Within DFT (r2SCAN), monoclinic Mn₂RhAu₆ (space group No. 12) is found to have a shear modulus μ of 41.2 GPa, a Young's modulus (Y) of 113 GPa, a transverse contraction ratio of 0.37, a ρ of 15.5 g cm⁻³, a bulk modulus −V(∂P/∂V) of 146 GPa and a Ranganathan–Ostoja-Starzewski anisotropy index of 0.88.
orthorhombic MgRh₃In₂ (space group No. 65) was studied in DFT (r2SCAN), where its formation energy from the elements equals -0.6 eV atom⁻¹.
Within DFT (r2SCAN), Sm2Pd2Cd (space group P4/mbm) is found to have a real part ε_1 of the complex permittivity for 633 nm light of -2.9 and an imaginary part of the relative permittivity at 633 nm of 13.
Within DFT (r2SCAN), monoclinic Ni₂Pt₅Cu₂ (space group No. 12) is found to have a plasma energy ħω_p of 4.14 eV, a Fermi-surface rms average of v_F of 2.95 ×10⁵ m/s, a ρ·λ of 10.5 ×10⁻¹⁶ Ω m², a lowest Drude plasma frequency of 3.81 eV, a max. plasma freq. of 4.70 eV and a resistivity scaling figure of merit ρλ for the best axis of 8.83 ×10⁻¹⁶ Ω m².